Simulation summary

* TiSeTe (space group P3m1), 2D slab, 2L: PBE+D3(BJ) (remark: doubtful) vacuum work function 4.75 eV
* MgCa, (11-20) slab, approximately 7 Å thick, {110} in cubic notation, with strontium replacing the outermost calcium: DFT-PBE vacuum work function 2.34 eV
* MoWAs2I2 (space group Pm), 2D slab, 1 layer thick: DFT (LDA) (remark: doubtful) vacuum work function 3.39 eV
* Ag3Li (space group I4/mmm), (100) face, t_film = 4.0 Å: DFT (LDA) vacuum work function 4.38 eV
* C40 TaSi2, (0001) face, t_film = 6.6 Å: revPBE vacuum work function 4.08 eV [expt.: TaSi2 (P6222): work function = 4.71 eV (298 K)]
* Al2RhRu (space group P4/mmm), (110) face, t_film = 10.5 Å: PW91 vacuum work function 4.76 eV
* Bi2Sb2As3Br3 (space group Cm), 2D slab, 2L: PBE+D3(BJ) (remark: doubtful) vacuum work function 5.27 eV
* NiAs-type AlAs, (11-20) face, t_film = 7.5 Å: DFT-PBE vacuum work function 5.43 eV
* ordered Ta0.5Nb0.5C (space group P4/mmm), (110) face, t_film = 4.4 Å: DFT (r2SCAN) vacuum work function 3.21 eV
* L10 GaMn, (101) face, t_film = 8.7 Å: DFT-PBEsol vacuum work function 4.49 eV
* NiHfSi2 (space group Pmn21), (100) face, t_film = 7.7 Å: DFT-PBEsol vacuum work function 4.19 eV
* ZrTiGe2Si2 (space group C2), (100) surface, 8.7 Å film: DFT-PBEsol vacuum work function 4.11 eV
* Ag2Ni5 (space group C2/m), (100) face, t_film = 15.3 Å: DFT-PBE vacuum work function 4.71 eV
* PtTiSi2 (space group Pmn21), (100) face, t_film = 4.0 Å: DFT (LDA) vacuum work function 4.84 eV
* BiSb (space group P2/m), (001) face, t_film = 12.8 Å: PBE+D3(BJ) vacuum work function 3.95 eV
* Ag2Sr (space group Imma), (110) face, t_film = 8.0 Å: DFT-PBEsol vacuum work function 3.28 eV
* NiTiSi2 (space group Pmn21), (100) face, t_film = 7.6 Å: DFT (LDA) vacuum work function 4.53 eV
* Cu2NiCo (space group Pmmm), (110) face, t_film = 8.1 Å: DFT-PBEsol vacuum work function 5.05 eV
* NbZrCN (space group R3m), (11-20) face, t_film = 8.0 Å: rev-vdW-DF2 vacuum work function 3.56 eV
* Al2CuRu (space group P4/mmm), (110) face, t_film = 4.3 Å: DFT-PBE vacuum work function 4.69 eV
* GeTe, substitutional Ga impurity at the Ge site (GaGe) in a sheet, Ga doping level: 25%: DFT-PBE (remark: doubtful) vacuum work function 4.20 eV
* Cd2Au3 (space group C2/m), (001) face, t_film = 9.5 Å: revPBE vacuum work function 4.20 eV
* CdSiS3 (space group P3m1), sheet, 2 layers: PBE+D3(BJ) (remark: doubtful) vacuum work function 4.90 eV
* orthorhombic NiGe, (010) face, t_film = 7.0 Å: DFT-PBE vacuum work function 4.55 eV